Computed values

formula, space group, system, theory, remark, result
MgPb3S3Se, Cm, -, GGA-PBEsol, -, cell length a 13.59 Å; b lattice parameter 4.076 Å; c 7.166 Å; theoretical density 6.991 g/cm^3; average nearest-neighbor distance 2.765 Å; mean S–neighbor distance (6 nearest neighbors) 2.894 Å
ordered InAs0.5Sb0.5, I-42d, -, GGA-PBEsol, -, volume 31 Å^3/atom
ordered AgAlS0.5Te1.5, C2, -, vdW-DF3-opt2, -, calculated largest E_g near the Fermi energy 1.128 eV; calculated energy separation between the highest filled and lowest empty states 1.128 eV
Ti2NbAl9, Immm, -, HSE12s, -, density of states within about 0.4 eV of the Fermi energy 0.298 states/eV per atom
BSeS, P-1, -, PET-MAD-S 1.6+D3(BJ) (machine-learned potential), -, volume 24 Å^3/atom
PdNi2Sn4, C2/m, "(001) facet, 15.2-Å-thick slab", HSE, -, WF 4.3 eV
KLiCdO2, C2/m, -, vdW-DF-C09, -, volume 15 Å^3/atom
ordered MgS0.5Se0.5, Pmmn, "(100) facet, 5.6-Å-thick slab", LDA, -, VBM depth below vacuum 4.8 eV
HfCuAl2, P4/mmm, "Ti on the Hf site, 1-in-8 replacement", GGA-PBEsol, -, energy of substitution 0.0 eV
CdZn2S3, Cc, "(010) facet, 17.6-Å-thick slab", r²SCAN, -, surface energy σ 0.5 J m-2
Y2Cu2O5, Pnma, "Au on the Cu site (4-fold site), 1-in-8 replacement", r²SCAN, -, cell length a 6.198 Å; b lattice parameter 11.17 Å; c 7.130 Å; average nearest-neighbor distance at the 4-coordinate dopant site 2.245 Å; ΔV/V (per-atom volumes) 0.149 %
MnFe4, I4/mmm, -, GGA-PBEsol, -, formation enthalpy 0.0 eV atom⁻¹
CsAuC2, P4/mmm, "B on the C site, 1-in-32 replacement", DD-RSH-CAM, doubtful, calculated largest E_g near the Fermi energy 2.459 eV; calculated energy separation between the highest filled and lowest empty states 2.459 eV
Ti3NbGe5Si3, P2, "neutral Ti vacancy (next to 5 Ge, 2 Nb, 5 Si and 2 Ti), 36-atom cell", MS-B86bl, -, density of states within about 0.4 eV of the Fermi energy 0.391 states/eV per atom
Hf6CoP2, P31m, "Zr substituting for Hf (11-fold site), 1 in 36", r²SCAN, -, cell length a 7.302 Å; c 3.479 Å; average nearest-neighbor distance at the 11-coordinate dopant site 2.999 Å; ΔV/V (per-atom volumes) 0.130 %
TiTaRuCo, Pmmm, "Mn on the Co site, 1-in-8 replacement", HSE, doubtful: it includes the strain energy of another functional's geometry, energy of substitution 1.5 eV
CoV2Se4, C2/m, -, PBEsol+DMFT, -, maximum dynamically screened moment of a d shell in the paramagnetic state 0.647 μ_B; largest unscreened (instantaneous) d-shell local moment 1.969 μ_B; quasiparticle mass enhancement factor m*/m_b 1.862
EuIn2, Imma, -, HSE, -, density of states within about 0.4 eV of the Fermi energy 0.330 states/eV per atom; DOS spin polarization near E_F 30.89 %; largest local magnetic moment (spin contribution) 7.036 μ_B
TaWSe4, Pmma, -, rVV10, -, volume 22 Å^3/atom
AgAl3, P4/nmm, "(100) facet, 10.1-Å-thick slab", LDA, -, WF 4.4 eV
Ti5Ga, P2/m, -, OFR2, -, calculated bandgap 0.0 eV
Sc5SiTe5, C2/m, -, GGA-PBEsol, -, formation enthalpy -1.2 eV atom⁻¹
Rh3Al, I4/mmm, "Ge on the Al site, 1-in-8 replacement", optPBE-vdW, -, density of states within about 0.4 eV of the Fermi energy 0.897 states/eV per atom
BaCaTe4, P4/nbm, -, SCAN0, -, calculated bandgap 1.7 eV
Ti2SbTe2, R-3m, -, LDA, -, density of states within about 0.2 eV of the Fermi energy 0.687 states/eV per atom
BaLaTi2O5, P4/mmm, "K on the Ba site, 1-in-4 replacement", r²SCAN, -, cell length a 3.971 Å; c 7.654 Å; average nearest-neighbor distance at the 12-coordinate dopant site 2.902 Å; ΔV/V (per-atom volumes) -0.703 %
Ag4Al7, C2/m, "(001) facet, 19.7-Å-thick slab", r²SCAN, -, density of states within about 0.2 eV of the Fermi energy 0.307 states/eV per atom
melilite-type Sr2CuSi2O7, -, "Bi on the Cu site, 1-in-4 replacement", PET-OMat-S (machine-learned potential), -, energy of substitution -0.8 eV
Ba3NiO4, R-3c, "Sn on the Ni site, 1-in-4 replacement", r²SCAN, -, energy of substitution -0.6 eV
LaPtAuSi2, -, "(100) slab, roughly 11 angstroms thick, using the ordered phase's crystallographic axes, outermost gold atoms replaced by zinc", r²SCAN, -, WF 4.1 eV
LaAlGe (lanthanum aluminum germanide), P6_3/mmc, "neutral antisite Al on the Ge sublattice, 48-atom supercell", optB88-vdW, doubtful, density of states within about 0.4 eV of the Fermi energy 0.269 states/eV per atom
ScHf3Al8, P3m1, "Pb on the Al site (site 3 of 4), 1-in-24 replacement", r²SCAN, -, density of states within about 0.4 eV of the Fermi energy 0.367 states/eV per atom